Crystal	Symmetry	System	Method	Remark	Result	experiment
ilmenite-type MgSnO3	R-3	-	MACE-MPA-0 (machine-learned potential)	-	polycrystalline shear modulus in the Voigt-Reuss-Hill approximation 74.70 GPa; isotropic Young's modulus in the Voigt–Reuss–Hill (VRH) scheme 191.7 GPa; stiffness matrix element C11 279.4 GPa; stiffness matrix element C12 116.6 GPa; stiffness matrix element C13 83.02 GPa; stiffness matrix element C33 219.7 GPa	-
CsCl-type ZrRu	-	-	WC	-	mean density of states in a window of roughly ±0.4 eV centred on EF 0.371 states/eV per atom	-
LiSrAl3P4	P-43m	-	PET-OMat-S (machine-learned potential)	-	enthalpy of formation -0.58 eV atom⁻¹	-
tetragonal WSi2	-	neutral Vac_W defect, 27-atom cell	PBE	-	mean density of states in a window of roughly ±0.4 eV centred on EF 0.168 states/eV per atom	-
(10-10)-oriented WN surface	P6_3mc, hexagonal	5.1 Å film	r²SCAN	-	vacuum work function 4.93 eV	WN (phase not stated): work function = 5 eV (capacitor top electrode material)
Ta2O5	Cmmm	Hf substituting for Ta, 1 in 8	PET-OMat-S (machine-learned potential)	-	substitution energy -0.17 eV	-
CoNiTi2O6	R3, rhombohedral	-	PBEsol+U	not the ground state	maximum site-projected spin moment 2.692 μ_B	-
Pt3In5Ga	I-4m2, tetragonal	-	PBE	-	enthalpy of formation -0.47 eV atom⁻¹	-